MgNi2In (space group P4/mmm) / PBEsol / lowest optical phonon at the zone centre (negative if imaginary) 92.01 cm⁻¹ / resistivity from phonons at 300 K (in the basal plane) 8.019 μΩ cm / resistivity from phonons at 300 K (along c) 6.712 μΩ cm / electron-phonon coupling constant λ 0.240 / electrons' mean free path at 300 K 13.42 nm